Simulation summary

DFT-r2SCAN gives the Si–vacancy complex (Si_In–V_In) in cubic indium monophosphide (space group F-43m) (defect charge of -2) a Bader charge on a single P atom at 4.2 Å from the defect centre of -1.03 e, an In Bader charge (mean of 4 atoms, 5.4 Å from defect centre) of 0.79 e and a Bader charge on a single In atom at 6.1 Å from the defect centre of 0.79 e. DFT-r2SCAN predicts that a vacancy of Ga next to a vacancy of P in zinc-blende GaP (space group F-43m) (charge -2, atom: P with 3 Ga at 2.31 to 2.32 Å, 2.1 Å from the defect) has a QTAIM atomic charge of P in the ground state of -0.70 e and a Δq_Bader(P) relative to the pristine bulk of 0.10 e.